Simulation summary

Within r2SCAN molecular dynamics, one impact of a neutral 50 eV Xe atom on fluorinated monoclinic HfO2(-111) surface with 18.3 F atoms per nm² (incident along the normal, aimed at a point 0.1 Å from the highest Hf atom, on a line that passes 0.54 Å from F 1.8 Å above the top and 0.10 Å from Hf at the top, slab at 0 K, depths below the host's highest atom, negative above it) (remark: one trajectory, not a mean) is found to have a projectile kinetic energy at 55.2 fs of 6.12 eV, a projectile kinetic energy at 63.6 fs of 0.81 eV, a projectile kinetic energy at 147.6 fs of 1.25 eV, a projectile kinetic energy at 189.5 fs of 1.63 eV, a projectile kinetic energy at 229.2 fs of 1.78 eV and a projectile kinetic energy at 305.4 fs of 1.81 eV. Within r2SCAN molecular dynamics, one impact of a neutral 50 eV Ar atom on rearranged form of bare β-Si3N4(0001) (incident along the normal, aimed at a point 0.1 Å from the middle of the widest gap between the top atoms, on a line that passes 0.24 Å from N 1.7 Å below the top and 1.54 Å from Si 1.9 Å below the top, slab at 0 K, depths below the host's highest atom, negative above it) (remark: one trajectory, not a mean) is found to have a projectile kinetic energy at 38.7 fs of 5.18 eV, a projectile kinetic energy at 83.9 fs of 0.18 eV, a projectile kinetic energy at 150.9 fs of 3.37 eV, a projectile kinetic energy at 201.3 fs of 3.95 eV and a projectile kinetic energy at 229.1 fs of 4.36 eV. One impact of a neutral 50 eV Ar atom on pristine Si(100) in the p(2×2) asymmetric-dimer structure (incident at 55° from the normal, on a line that passes 1.52 Å from Si 0.7 Å below the top and 1.34 Å from Si 1.4 Å below the top, slab at 0 K, depths below the host's highest atom, negative above it) was studied in r2SCAN molecular dynamics (remark: one trajectory, not a mean), where its projectile kinetic energy at 26 fs equals 49.33 eV, its projectile kinetic energy at 30.2 fs equals 47.72 eV, its projectile kinetic energy at 48.4 fs equals 31.41 eV, its projectile kinetic energy at 51.8 fs equals 15.88 eV, its projectile kinetic energy at 98.7 fs equals 1.09 eV and its projectile kinetic energy at 179.8 fs equals 1.06 eV. Within r2SCAN molecular dynamics, one impact of a neutral 25 eV Ar atom on α-quartz SiO2(0001) with 9.7 geminal silanols per nm², F-substituted at 9.7 OH sites per nm² (incident along the normal, on a line that passes 1.19 Å from F 1.3 Å above the top and 1.39 Å from Si at the top, slab at 0 K, depths below the host's highest atom, negative above it) (remark: one trajectory, not a mean) is found to have a projectile kinetic energy at 34.1 fs of 14.48 eV, a projectile kinetic energy at 42.3 fs of 9.91 eV, a projectile kinetic energy at 97.7 fs of 0.21 eV, a projectile kinetic energy at 161.6 fs of 2.61 eV, a projectile kinetic energy at 211.7 fs of 3.62 eV and a projectile kinetic energy at 241.1 fs of 3.62 eV.